When a surface Ir atom (bonded to 9 Ir, and to C of the adsorbate; 1.1 Å below the adsorbate-free surface's top heavy atom) beside intact adsorbed Pt(MeCp)Me3 on Ir(111) slab with a p(2×2) array of O adatoms in threefold fcc positions (¼ monolayer) (coverage = 0.98/nm2) is calculated with RPBE ΔSCF on r2SCAN+rVV10 geometries (remark: its lab check passed, but had no case like this), the binding energy of the Ir 4f7/2 photoemission line (zero at the Fermi level, calibrated using one measured line) is 60.34 eV and the Ir 4f7/2 binding energy shift relative to the substrate peak is -0.47 eV.